DFT results

Task: estimate the PET-OMat-S (machine-learned potential) result for Pt₂Co₃Fe (P2/m, monoclinic) (remark: without LO-TO splitting).
Answer: highest zone-center phonon frequency 263 cm-1

Q: What does SevenNet-l3i5 (machine-learned potential) give for Cu5Pd (R32) (remark: without LO-TO splitting)?
A: The highest zone-center phonon frequency is 248 cm-1.

Q: What does PET-OMat-S (machine-learned potential) give for Al₅AsSb₄ (R3m, rhombohedral) (under uniaxial strain of +2% in the [11̄00] direction) (remark: without LO-TO splitting)?
A: The highest zone-center phonon frequency is 346 cm-1.

Q: What does DFT-r2SCAN give for Y2O2Se (P-3m1) (-2% uniaxial strain along [11-20]) (remark: without LO-TO splitting)?
A: The highest zone-center phonon frequency is 466 cm-1.

Task: estimate the DFT-r2SCAN result for CdMgGe₂P₃As (P1, triclinic) (under uniaxial strain of +4.5% in the [010] direction) (remark: without LO-TO splitting).
Answer: highest zone-center phonon frequency 369 cm-1

Task: estimate the DFT-r2SCAN result for HfY₂MgO₆ (R3̄, rhombohedral) (remark: without LO-TO splitting).
Answer: highest zone-center phonon frequency 710 cm-1

Task: estimate the DFT-HSE06 result for L10 FeNi (P4/mmm, tetragonal) (under uniaxial strain of +3% in the [100] direction, other dimensions fixed) (remark: without LO-TO splitting).
Answer: highest zone-center phonon frequency 242 cm-1

Q: What does DFT-PBEsol give for H4NiO2Br2 (C2/m) (remark: without LO-TO splitting)?
A: The highest zone-center phonon frequency is 3426 cm-1.

Task: estimate the DFT-r2SCAN result for SnZnCdO₄ (Imma, orthorhombic) (remark: without LO-TO splitting).
Answer: highest zone-center phonon frequency 607 cm-1

Task: estimate the DFT-r2SCAN result for ZnCdCaO₃ (P2₁/m, monoclinic) (remark: without LO-TO splitting).
Answer: highest zone-center phonon frequency 514 cm-1

Q: What does PET-MAD-S 1.6 (machine-learned potential) give for Ni2CuSn (I4/mmm) (+2% biaxial strain in the (001) plane, other dimensions held) (remark: without LO-TO splitting)?
A: The highest zone-center phonon frequency is 218 cm-1.

Q: What does N12 give for NbO (Pm3̄m, cubic) (under uniaxial strain of -0.5% in the [111] direction) (remark: without LO-TO splitting)?
A: The highest zone-center phonon frequency is 554 cm-1.

Q: What does DFT-r2SCAN give for MgLi₂SiSe₄ (I4̄, tetragonal) (remark: without LO-TO splitting)?
A: The highest zone-center phonon frequency is 418 cm-1.

Task: estimate the DFT-HSE06 result for HgBeGeTe₄ (I4̄, tetragonal) (remark: without LO-TO splitting).
Answer: highest zone-center phonon frequency 452 cm-1

Q: What does DFT-r2SCAN give for CoPS (Pmn21) (remark: without LO-TO splitting)?
A: The highest zone-center phonon frequency is 470 cm-1.

Q: What does DFT-r2SCAN give for RbAsS₂ (Cc, monoclinic) (biaxially strained by +1% in the (010) plane) (remark: without LO-TO splitting)?
A: The highest zone-center phonon frequency is 437 cm-1.